{"formula": "Si7P", "sg": "R-3m, #166", "case": "close pair", "xc": "DFT (r2SCAN)", "minimum distance between the two phosphorus atoms [Å]": 2.837}
{"formula": "Mo9B5P", "sg": "Cmmm", "case": "close pair", "xc": "DFT (r2SCAN)", "minimum distance between the two phosphorus atoms [Å]": 2.333}